Calculated properties

When YGe3 (space group Cmcm) is calculated with r²SCAN+rVV10, the volume is 20.8 Å³/atom.

When SnO2 (space group C2/m) is calculated with r²SCAN+rVV10, the total magnetic moment per atom is 0.00 μB per atom.

We ran r²SCAN+rVV10 on Cd(OCN)2 (space group P-3m1) and found that its lowest optical phonon frequency is -36 1/cm and its highest zone-centre phonon wavenumber with the longitudinal-optical (LO) correction is 2341 1/cm.

When LiSn(NH2)3 (space group P21/c) is calculated with HSE, the theoretical bandgap energy is 3.72 eV.